Calculations on boron incorporated on the zinc sublattice (site 1 of 2) in β-ZnP2 (space group P21/c) (1 in 8) with GGA-PBEsol (remark: doubtful: the k-mesh, or the interpolation on it, may be too coarse) yield a net spin magnetization integrated over the cell of 0.304 μ_B and a maximum spin magnetic moment on a single atom of 0.038 μ_B. With HSE, we obtain for a neutral Zn vacancy (site 6 of 6) in HgZn3S4 (space group R3m) (48-atom cell) (remark: doubtful) a net spin magnetization integrated over the cell of 0.000 μ_B. Calculations on Ga substituting for C in Sr2CN2ClBr (space group Cm) (12.5% Ga) with GGA-PBEsol yield a net spin magnetization integrated over the cell of 1 μ_B and a maximum spin magnetic moment on a single atom of 0.325 μ_B. Calculations on Co substituting for Ag (site 1 of 2) in BeAg2SiSe4 (space group I-4) (1 in 10) with BEEF-vdW yield a net spin magnetization integrated over the cell of 1.999 μ_B and a maximum spin magnetic moment on a single atom of 1.773 μ_B. With GAM, we obtain for the neutral P_In defect (site 1 of 4) in InGaP₂ (indium gallium phosphide) (space group No. 160) (supercell size: 48 atoms) a net spin magnetization integrated over the cell of 0.000 μ_B and a maximum spin magnetic moment on a single atom of 0.000 μ_B. With r²SCAN+rVV10, we obtain for the Rh_Sn defect (site 2 of 2) in SnS₂ (tin sulfide) (space group No. 166) (1-in-12 replacement) a net spin magnetization integrated over the cell of 1 μ_B and a maximum spin magnetic moment on a single atom of 0.185 μ_B. Calculations on the Eu_Sr defect (6-fold site) in Sr₂RuAgO₆ (strontium ruthenium silver oxide) (space group No. 146) (1-in-8 replacement) with HSE yield a net spin magnetization integrated over the cell of 11 μ_B and a maximum spin magnetic moment on a single atom of 5.925 μ_B. Calculations on the As_S defect in K₂Na₂SSe (space group No. 99) (1-in-4 replacement) with r²SCAN+rVV10 yield a net spin magnetization integrated over the cell of 1 μ_B. With GGA-PBEsol, we obtain for the Ni_Li defect in Li₂CuAsS₄ (space group No. 121) (1-in-8 replacement) a net spin magnetization integrated over the cell of 1 μ_B and a maximum spin magnetic moment on a single atom of 0.539 μ_B. With optPBE-vdW, we obtain for Sn substituting for W (next to 6 Te) in W2Mo2STe7 (space group P3m1) (1 in 6) (remark: doubtful: the moment doesn't fit the electron count, so bands are partly filled on this k-mesh) a net spin magnetization integrated over the cell of 0.916 μ_B and a maximum spin magnetic moment on a single atom of 0.256 μ_B. Calculations on the neutral v_U defect in Rb₂UO₄ (rubidium uranium oxide) (space group No. 139) (supercell size: 35 atoms) with PBEsol+SOC (remark: doubtful: the moment doesn't fit the electron count, so bands are partly filled on this k-mesh) yield a net spin magnetization integrated over the cell of 2.363 μ_B, a maximum spin magnetic moment on a single atom of 0.794 μ_B and a largest orbital moment magnitude on any atom of 0.004 μ_B. With HSE, we obtain for the Hf_Pt defect in L12 CrPt₃ (1-in-24 replacement) (remark: doubtful) a net spin magnetization integrated over the cell of 29.12 μ_B. Calculations on the neutral v_N defect (next to 2 Li, 2 Nb and 2 Sc) in LiSc₂NbN₄ (lithium scandium niobium nitride) (space group No. 42) (supercell size: 32 atoms) with r²SCAN+D3(BJ)-ATM yield a net spin magnetization integrated over the cell of 1.014 μ_B and a maximum spin magnetic moment on a single atom of 0.038 μ_B. Calculations on the neutral v_Cd defect (site 3 of 3) in Cd₃ZnSe₃Te (space group No. 25) (supercell size: 32 atoms) with r²SCAN+rVV10 (remark: doubtful) yield a net spin magnetization integrated over the cell of 0.317 μ_B and a maximum spin magnetic moment on a single atom of 0.032 μ_B. With HSE, we obtain for the C_P defect in a sheet of CaPS₃ (1-in-6 replacement) a net spin magnetization integrated over the cell of 1 μ_B. With DFT-LDA, we obtain for the Ba_Fr defect in FrTlCl₃ (francium thallium chloride) (space group No. 148) (1-in-6 replacement) (remark: doubtful: the moment doesn't fit the electron count, so bands are partly filled on this k-mesh) a net spin magnetization integrated over the cell of 0.555 μ_B and a maximum spin magnetic moment on a single atom of 0.131 μ_B. With MS0, we obtain for the neutral v_P defect (site 2 of 3) in Ga₄P₃Sb (space group No. 160) (supercell size: 32 atoms) (remark: doubtful) a net spin magnetization integrated over the cell of 0.333 μ_B and a maximum spin magnetic moment on a single atom of 0.032 μ_B. Calculations on the Cd_In defect in U-Ir-In compound U₂Ir₂In (space group No. 127) (1-in-6 replacement) with GGA-PBEsol (remark: doubtful) yield a net spin magnetization integrated over the cell of 4.408 μ_B. With r²SCAN, we obtain for the Co_Mg defect in CaIrO3-type MgSiO₃ (1-in-6 replacement) a net spin magnetization integrated over the cell of 2.999 μ_B and a maximum spin magnetic moment on a single atom of 2.648 μ_B. With r²SCAN, we obtain for the Li_In defect in corundum-type In₂O₃ (doped with 3.57% lithium) a net spin magnetization integrated over the cell of 2 μ_B and a maximum spin magnetic moment on a single atom of 0.211 μ_B. Calculations on the Mo_Ta defect in SbTaO₄ (space group No. 52) (1-in-8 replacement) with GGA-PBEsol yield a net spin magnetization integrated over the cell of 1 μ_B and a maximum spin magnetic moment on a single atom of 0.449 μ_B. With HSE, we obtain for the neutral v_Cr defect in Ti₄CrN₅ (titanium chromium nitride) (space group No. 166) (supercell size: 40 atoms) a net spin magnetization integrated over the cell of 7.213 μ_B and a maximum spin magnetic moment on a single atom of 2.369 μ_B. Calculations on the neutral v_Ba defect (next to 5 Br and 1 Ge) in Ba₄GeBr₄ (space group No. 12) (supercell size: 27 atoms) with TM (remark: doubtful: the moment doesn't fit the electron count, so bands are partly filled on this k-mesh) yield a net spin magnetization integrated over the cell of 1 μ_B and a maximum spin magnetic moment on a single atom of 0.300 μ_B. With DFT-LDA, we obtain for As substituting for S in Ag2HgSnS2Se2 (space group Fmm2) (25% As) (remark: doubtful) a net spin magnetization integrated over the cell of 0.000 μ_B and a maximum spin magnetic moment on a single atom of 0.000 μ_B. Calculations on the neutral Csᵢ defect in CsRbHCl (space group No. 160) (supercell size: 28 atoms) with GGA-PBEsol yield a net spin magnetization integrated over the cell of 1 μ_B and a maximum spin magnetic moment on a single atom of 0.031 μ_B. Calculations on the Mn_In defect in wurtzite InN (doped with 4.17% manganese) with r²SCAN (remark: doubtful: the moment doesn't fit the electron count, so bands are partly filled on this k-mesh) yield a net spin magnetization integrated over the cell of 3.75 μ_B and a maximum spin magnetic moment on a single atom of 3.240 μ_B. With DFT-LDA, we obtain for the Te_Cl defect in a sheet of HfS₂Cl₂ (1-in-12 replacement) a net spin magnetization integrated over the cell of 1 μ_B and a maximum spin magnetic moment on a single atom of 0.658 μ_B. Calculations on the Cr-Rh compound CrRh₃ (space group No. 221) with r²SCAN-L yield a net spin magnetization integrated over the cell of 6.184 μ_B and a maximum spin magnetic moment on a single atom of 2.324 μ_B. With HSE, we obtain for the N_O defect (site 11 of 12) in Fe₉Al₁₅O₃₂ (iron aluminum oxide) (space group No. 12) (1-in-32 replacement) (remark: not the ground state) a net spin magnetization integrated over the cell of 38 μ_B and a maximum spin magnetic moment on a single atom of 4.074 μ_B. With HISS, we obtain for the N_O defect in FeMoO₄ (iron molybdenum oxide) (space group No. 216) (1-in-16 replacement) a net spin magnetization integrated over the cell of 17 μ_B and a maximum spin magnetic moment on a single atom of 3.966 μ_B. Calculations on the Cr_Cu defect in CuO (copper oxide) (space group No. 131) (1-in-16 replacement) with HSE yield a net spin magnetization integrated over the cell of 3 μ_B and a maximum spin magnetic moment on a single atom of 3.051 μ_B. Calculations on the Cl_O defect (site 1 of 2) in Sr₃IrO₆ (strontium iridium oxide) (space group No. 148) (1-in-24 replacement) with vdW-DF (remark: not the ground state) yield a net spin magnetization integrated over the cell of 11 μ_B and a maximum spin magnetic moment on a single atom of 1.497 μ_B.